transition-state theory on r²SCAN+rVV10 with PBEsol's prefactor run on one adsorbed Cl atom on an W(211) substrate (remark: this method missed its lab check on barriers; the program warned about an electronic state; the slab's magnetism may be an artefact) finished: surface-diffusion hop rate per path, second-lowest-barrier direction, 25 °C = 6.6e-06 s⁻¹, surface-diffusion hop rate per path, second-lowest-barrier direction, 100 °C = 0.026 s⁻¹, surface-diffusion hop rate per path, second-lowest-barrier direction, 250 °C = 320 s⁻¹, surface-diffusion hop rate per path, second-lowest-barrier direction, 400 °C = 59000 s⁻¹